| Crystal | Symmetry | Theory | Electronic DOS in a window of about ±0.2 eV centered on the Fermi energy [states/eV per atom] | Average Fermi velocity [10⁵ m/s] |
|---|---|---|---|---|
| cubic BiNiRhLi | No. 216 | PBEsol | 0.807 | 3.797 |